Calculated properties

formula & space group & case & method & remark & result \\
\hline
hexagonal Co3Ge2 (cobalt germanide) & P-6m2 & - & r2SCAN & - & magnetization M 0.62 μB per atom \\
monoclinic Fe2GeSi & P2_1 & (100)-oriented surface, 9.1 Å thick & PET-OMat-S (machine-learned potential) & - & surface energy σ 1.52 J/m² \\
monoclinic Pt3Pd2 intermetallic & C2/m & - & MACE-MPA-0 (machine-learned potential) & - & V/N 15.5 A^3/atom \\
monoclinic Bi3Sb3Se4Te5 & Cm & - & r2SCAN+D3(BJ)-ATM & doubtful: it includes the strain energy of another functional's geometry & heat of formation -0.27 eV per atom \\
Ta2O5 & Cmmm & Zr substituting for Ta, 1 in 8 & PBE & - & lattice parameter a 3.893 Å; unit-cell edge length b 13.23 Å; unit-cell edge length c 3.909 Å; mean distance between the dopant and its 6 nearest neighbours 2.100 Å; relative change in volume per atom 1.632 % \\
trigonal Mo2S2SeTe & P3m1 & nitrogen incorporated on the selenium sublattice (site 1 of 2), 1 out of 6 & r2SCAN+rVV10 & - & computed occupied-unoccupied gap 0.000 eV \\
PtS2Se2Zr & - & iodine incorporated on the sulfur sublattice (next to 1 Pt and 2 Zr) in a sheet, dopant: I, 8.33% & HSEsol & doubtful & VBM depth below vacuum 6.09 eV \\
monoclinic TiAl4 intermetallic & C2/m & (100)-oriented surface, 10.8 Å thick & PBE & - & surface energy σ 1.35 J/m² \\